First-principles data

| Compound | Symmetry | System | Method | Remark | Result | expt. |
|---|---|---|---|---|---|---|
| Ni3Ga2Al | P-6m2 | - | DFT-r2SCAN | - | net magnetic moment μ 0.00 μB per atom | - |
| HgIn2Te4 | R3 | - | r²SCAN+rVV10 | - | bulk modulus B 23 GPa | HgIn2Te4 (defect stannite, I-42m): bulk modulus = 29.9 GPa (single crystal, 77 K, ultrasonic) |
| BaSrSn | Pnma | - | DFT-r2SCAN | - | bulk modulus B 26 GPa | - |
| SrSb2O6 (strontium metaantimonate) | P-31m | temperature: 300 | Boltzmann equation in PET-MAD, on a structure that the potential relaxed and DFT didn't | - | coherence (tunnelling) conductivity normalised to total κL at room temperature (BTE, MLIP force constants) 2.43 %; four-phonon scattering fraction for heat-carrying phonons at room temperature (BTE, MLIP) 4.4 %; phonon mean free path at 50% cumulative lattice thermal conductivity at room temperature (BTE, machine-learning potential) 37.8 nm; 300 K lattice thermal conductivity (LTC) along a from the Peierls–Boltzmann equation using a machine-learned potential 13.53 W/mK; BTE-calculated LTC along the b axis at room temperature using a machine-learning force field (MLFF) 13.53 W/mK; phonon thermal conductivity along the c axis at room temperature from the BTE with an ML potential 4.93 W/mK | - |
| Ti6O9(BO3)N | P-6 | - | DFT-r2SCAN | - | static dielectric constant 35.3 | - |
| GaVO4 (gallium vanadate) | C2/m | - | r²SCAN+U | - | high-frequency dielectric constant 5.08; lowest optical phonon frequency ω_opt(Γ) 98 cm⁻¹; maximum phonon frequency ω_max at Γ (with NAC) 1058 cm⁻¹; lowest polar transverse optical phonon frequency ωTO 130 cm⁻¹; static birefringence 4.48 | - |
| PdTe (palladium monotelluride) | R3m | spin-orbit: if heavy | Ziman's formula (on r²SCAN's electron-phonon coupling, with PBEsol's spin-orbit correction) | - | d ln ρe-ph/dT at room temperature (r2SCAN, SOC-corrected where applicable) 0.347 % per K | - |
| LiNO3 (lithium nitrate) | R-3c | (01-18) facet | DFT-r2SCAN | - | surface energy 0.30 J m⁻² | - |
| W4MoReO16F2 | C2/m | - | DFT-r2SCAN | - | width of the transparency window above the lowest plasmon 0.86 eV; energy width of the hyperbolic regime 0.32 eV; chroma C* 15; L* colour parameter 38; CIELAB red–green component 5; CIELAB b* -14 | - |
| Ba6O5 | P4/mmm | - | r²SCAN+rVV10 | - | heat of formation -2.53 eV atom⁻¹ | - |
| ilmenite nickel titanate | - | gap: own, wavelength: 193, period: 100, width: 30, height: 150 | Meep, on r²SCAN | - | extinction ratio of the wire grid at 193 nm 28.7 dB; wire-grid transmittance T at λ = 193 nm 27 % | - |
| YNbO3 | Pca21 | - | DFT-r2SCAN | - | theoretical Kane energy EP of the lowest direct interband transition 1.20 eV | - |
| ScRu3C | Pm-3m | - | DFT-r2SCAN | - | heat of formation -0.30 eV atom⁻¹ | - |
| Pb2Se11 | P21212 | - | r²SCAN+rVV10 | - | net magnetic moment μ 0.00 μB per atom | - |
| Ca7Si16O39 | R3 | - | DFT-PBEsol | without LO-TO splitting | ω_max(Γ) 1219 cm⁻¹ | - |
| VCrAl2 | Fm-3m | - | DFT-r2SCAN | - | bulk modulus B 115 GPa | - |
| BaY2Te3 | P-3m1 | - | DFT-r2SCAN | - | minimum plasma energy over polarizations 2.62 eV; principal plasma energy ratio ħω_p,mid/ħω_p,max 1; solar absorptance αs (flat surface) 55 %; daylight transmittance at a film thickness of 200 nm 12 %; quasi-static Q_LSPR (−ε1/ε2) at 555 nm 0.00; power reflection coefficient at 555 nm 7 % | - |
| CsBa2Pd2Si15 | Imma | treated as non-magnetic | DFT-r2SCAN | - | ρ 4.04 g/cc; crystal binding energy relative to isolated atoms 4.35 eV atom⁻¹; DOS at EF 0.317 per eV per atom | - |
| TaC | P63/mmc | - | DFT-PBEsol | - | net magnetic moment μ 0.00 μB per atom | - |
| TiP2O7 (titanium pyrophosphate) | Pc | - | r²SCAN+rVV10 | - | heat of formation -2.60 eV atom⁻¹ | - |
| B2AsP | I-42d | carriers: electrons | a thermal average over PBEsol's bands (fitted to HSE06's) | - | HSE06 conductivity effective mass of electrons 0.306 m₀ | - |
| ZrNb8 | R-3 | - | DFT-r2SCAN | - | ρ 8.32 g/cc; formation energy with respect to competing phases 37 meV atom⁻¹; crystal binding energy relative to isolated atoms 6.31 eV atom⁻¹; DOS at EF 1.58 per eV per atom | - |
| YMgZn2 | Fm-3m | - | DFT-r2SCAN | - | theoretical VBM–CBM gap 0.00 eV | - |
| CaAu2Ga8 (105) | I4/mmm | - | DFT-PBEsol | - | surface energy 0.78 J m⁻² | - |
| Cr9C7N2 | P-6m2 | - | DFT-r2SCAN | - | shear elastic modulus 284 GPa; Young modulus 679 GPa | - |
| Hf2S (dihafnium sulfide) | P63/mmc | - | DFT-r2SCAN | - | heat of formation -1.19 eV atom⁻¹ | - |
| RuPo2 | Pnnm | - | DFT-r2SCAN | - | shear elastic modulus 57 GPa; Young modulus 142 GPa | - |
| CuSc2AsS2 | R3m | - | DFT-r2SCAN | - | shear elastic modulus 46 GPa; Young modulus 117 GPa | - |
| La6YCd | R32 | - | anisotropic Eliashberg theory in PBEsol | relaxed again into space group Fm-3m | superconducting transition temperature from anisotropic Eliashberg theory 5.4 K | - |
| AlAs3Te6 | Cm | gap: HSE06, wavelength: 2000, thickness: 500 | r²SCAN with independent particles and HSE06's gap | - | polarization-dependent absorption edge shift 0.10 eV; absorption coefficient at 2000 nm 0.00 per μm; maximum theoretical power conversion efficiency (PCE) of a solar absorber layer 500 nm thick 17.7 %; independent-particle electronic dielectric constant 21.94 | - |
| Li2Rh | P6/mmm | spin-orbit: if heavy | phonons alone in r²SCAN, at 300 K | - | phonon-limited electrical resistivity at room temperature (r2SCAN, including any spin-orbit correction) 4.47 μΩ·cm; electronic mean free path ℓ at room temperature from r²SCAN, with any spin–orbit coupling correction included 26.9 nm | - |
| MgOs2O6 | C2/m | - | DFT-r2SCAN | - | maximum local magnetic moment 0.80 μ_B; μ0M 0.00 T; ferromagnetic stabilization energy relative to the lowest competing magnetic order -264 meV per magnetic atom | - |